First-principles data

compound; case; method; remark; result
HfO2 with the monoclinic P21/c crystal structure; εxx = εyy = -2% referred to the polar phase's (111) plane, this phase's own lowest-energy orientation; r²SCAN+rVV10; the monoclinic phase is strongly distorted; "effective coordination number (ECN) of Hf 6.4; d_mean(Hf), bond length 2.109 Å; effective coordination number (ECN) of O 3.3; d_mean(O), bond length 2.113 Å"
Hf0.5Zr0.5O2 with the monoclinic P21/c crystal structure; polar-phase (111) in-plane lattice, ε∥ = -1%, this phase in its lowest-energy epitaxial orientation, single quasirandom Hf16Zr16O64 supercell; r²SCAN+rVV10; the monoclinic phase is strongly distorted; "effective coordination number (ECN) of Hf 6.4; d_mean(Hf), bond length 2.116 Å; effective coordination number (ECN) of Zr 6.3; d_mean(Zr), bond length 2.126 Å; effective coordination number (ECN) of O 3.2; d_mean(O), bond length 2.125 Å"